Formula & System & Method & Remark & Sphere-projected magnetic moment of the leaving fragment at 310.56 fs [μ_B] & Sphere-projected magnetic moment of the leaving fragment at 391.56 fs [μ_B] \\
\hline
reconstructed bare monoclinic HfO$_2$(001) with O then replaced by 2 F at 8.5 per nm² & recoil ejection of HfF from the surface, kick along the outward normal to the group HfF as a whole, which has 1 Hf-O and 5 Hf-F bonds to the surface and whose Hf lies 1.57 Å below the highest atom, 1.06 nm² cell at 0 K, one trajectory after a recoil of 6.349 eV, the departing fragment being the kicked atoms with any ligands that hung on them, less any that have broken away & r2SCAN molecular dynamics & may be off, as the trajectory didn't conserve energy well & 0.00 & 0.00 \\